Calculated properties

Q: What does r²SCAN give for Hf2CoRhSb2 (Pm)?
A: The hafnium 5d occupation number per atom is 3.0, the mean energy of the filled hafnium 5d states measured from the valence band edge is -2.40 eV, the cobalt 3d occupation number per atom is 8.1, the mean energy of the filled cobalt 3d states measured from the valence band edge is -1.49 eV, the rhodium 4d occupation number per atom is 8.4 and the mean energy of the filled rhodium 4d states measured from the valence band edge is -2.95 eV.

Task: estimate the r2SCAN+rVV10 result for monoclinic ordered Cs$_{0.5}$Rb$_{1.5}$ThTe$_{3}$ (C2/m).
Answer: cesium 5p occupation number per atom 6.0, mean energy of the filled cesium 5p states measured from the valence band edge -7.85 eV, rubidium 4p occupation number per atom 6.0, mean energy of the filled rubidium 4p states measured from the valence band edge -11.13 eV, thorium 6d occupation number per atom 2.4 and thorium 5f occupation number per atom 0.6